Calculated properties

* BaSr$_2$SnSeS$_3$ (Cm): r2SCAN+rVV10 formation energy -1.93 eV/atom
* Sc$_3$Ir$_4$In (Im-3m), (321) surface: r²SCAN surface energy 2.10 J/m2
* BiScO3 (R3c): HSE calculated least direct gap 4.49 eV, density 7.19 g/cm³, energy above competing phases 37 meV/atom
* Zr$_3$Zn (P4/nmm): r²SCAN density 6.68 g/cm³, energy above competing phases 28 meV/atom, cohesive energy 4.76 eV/atom, states at Fermi level 0.97 per eV per atom
* beryllium silicon nitride (Pmc2$_1$): r2SCAN+rVV10 shear modulus 190 GPa, Young's modulus 452 GPa
* LiBF4 (Cmcm): HSE calculated least direct gap 11.58 eV
* LiHgTiNbO$_6$ (Pc): HSE static dielectric constant 83.2
* WB$_2$S$_4$ (R3m): r2SCAN+rVV10 magnetic moment 0.00 μB/atom
* Ba$_4$Y$_3$AgAl$_4$O$_{15}$ (P3m1), temperature: 300: Boltzmann equation in r2SCAN mean lattice thermal conductivity at 300 K by the Boltzmann equation in r2SCAN 1.06 W/(m K), lattice thermal conductivity in its worst direction at 300 K by the Boltzmann equation in r2SCAN 0.90 W/(m K), ratio of the best direction's lattice thermal conductivity to the worst's at 300 K by the Boltzmann equation in r2SCAN 1.55, mean width of the phonons, as a share of their frequency, in r2SCAN at 300 K 4.6 %, share of the lattice thermal conductivity that is tunnelling between modes in r2SCAN at 300 K 58 %
* germanium diselenide (P2$_1$/c): HSE06 with spin-orbit coupling excess of the least direct gap over the band gap by HSE06 with spin-orbit coupling 0.46 eV, narrowing of HSE06's band gap by spin-orbit coupling 0.08 eV
* NbWGeSi3 (P4mm): r²SCAN magnetic moment 0.00 μB/atom
* AcBi$_2$ (Cmce): r2SCAN+rVV10 density 10.02 g/cm³, energy above competing phases 6 meV/atom, cohesive energy 3.83 eV/atom, states at Fermi level 0.35 per eV per atom